First-principles data

Formula & Theory & Remark & Intrinsic activation energy of the surface step, from the adsorbed reactant [eV] & Transition-state energy referenced to the vapour-phase reactant [eV] \\
\hline
the reaction RhCl3* → RhCl2* + Cl* on Rh(111) & rev-vdW-DF2 & this method missed its lab check; it probably has a faster way to split; the saddle is mainly another motion than the bond's breaking & 0.36 & -4.56 \\